Calculated properties

| crystal | case | functional | remark | result |
|---|---|---|---|---|
| gas-phase reaction WOCl4 + NH3 → WOCl3(NH2) + HCl | - | PBE0-D3(BJ) | not checked against measurements | ΔH(298 K) of reaction 25.8 kJ/mol; entropy change of the reaction at 298 K and 1 bar 13 J/(mol K) |
| an adlayer of CO on Mo(110) | 1.12 nm² cell | rev-vdW-DF2 | a forced packing, past saturation | integral adsorption energy per adsorbate at 17.8 nm⁻² (negative if bound) -0.98 eV |
| α-cristobalite SiO₂ (101) with silanol number αOH = 4.9 nm⁻² (single silanols) | N atom (in a molecule with no bond to the surface; bonded to C and N; accepting an H bond from O) of intact adsorbed 1,2,4-triazole, at a coverage of 0.61/nm² | HSE06 ΔSCF on r2SCAN+rVV10 geometries | not checked against measurements | core-level N 1s binding-energy shift (relative to N bonded to C and N in gaseous triazole) 0.34 eV |
| H at a subsurface interstitial site of Ir(111) | least strongly bound atom of the H adlayer (15.5 nm⁻², 9 per cell), lowest-energy site at a depth of up to 2.15 Å, other adatoms remaining on the surface | rev-vdW-DF2 | this method missed its lab check on pure metals | relative energy vs. surface H 1.09 eV |
| 4H-SiC(0001), with one H on each top Si atom | etch step (*C)2SiF2 + HF(g) + H2O(g) → (*C)SiF3 + *CH + H2O(g) (HF breaking the Si-C back bond, with H2O as the proton's relay; once the site has reacted with 1 HF), 0.98 nm² cell | r2SCAN+rVV10 | on the hexagonally stacked one of this polytype's two terraces | ZPE correction to the activation energy from the adsorbed state -0.06 eV; change in zero-point energy from the separated reactants to the transition state 0.09 eV; zero-point contribution to the pre-reaction co-adsorption energy of the two molecules 0.14 eV |
| SiMe2(NMe2)2 adsorbed on amorphous HfO2 with 6.7 OH per nm² | coverage 0.84 per nm², intact | r2SCAN+rVV10 | one small patch, and a learned potential made the glass | q_ads (Bader, net) 0.03 e; adsorption-induced vacuum level shift -0.35 eV |
| noncentrosymmetric orthorhombic Pca2₁ polymorph of ZrO₂ | (001) film at +3% in-plane biaxial strain, single-domain switching via the tetragonal structure | DFT (LDA) | not checked against measurements; the tetragonal structure is no minimum here, so the path may pass by others | Ps along c (ΔP/2) 46.2 μC/cm² |
| surface reaction SiI₃N(C(CH₃)(NCH(CH₃)₂))(CH(CH₃)₂)(ads) → SiI₂N(C(CH₃)(NCH(CH₃)₂))(CH(CH₃)₂)(ads) + I(ads) on CoSi(100) with Co/Si termination | - | harmonic transition-state theory on RPBE//rev-vdW-DF2 | only an estimate, as no saddle converged | log10 of the reverse rate constant in s⁻¹ at 300 °C, per site at unit coverages 8.1; reactive sticking coefficient at 300 °C (log10) -6.2 |